DFT results

monoclinic W4S5Se3 in Cm, No. 8, Cm order with 25% unlike pairs | PBE+D3(BJ) | relative energy taking the Cm atomic ordering with 50% unlike-species pairs as zero 4.829 meV per atom
In3P2As in Cm, Cm order with 39% unlike pairs | r²SCAN | relative energy taking the Cm atomic ordering with 50% unlike-species pairs as zero 1.457 meV per atom